At the r²SCAN+D4 level, CsNaHgBi [R3m] shows a formation energy of -0.31 eV per atom.
At the LDA level, C2Cl4N3P [Cmcm] (at 2 gigapascals) (remark: doubtful) shows a mean electron effective mass of 3.00 electron masses.
At the HSE06 level, CuInSi2O6 [R3] (biaxial ε∥ = +1%, (0001) plane) (remark: doubtful) shows a hole mass (harmonic mean over directions) of 3.674 m_e.
According to PBEsol+DMFT, BaCuO2 [Cmmm] (uniaxial strain ∥ [010]: -0.8%) has a largest lasting moment of a d shell in the paramagnet of 0.786 μB and a largest instantaneous moment of a d shell of 0.918 μB.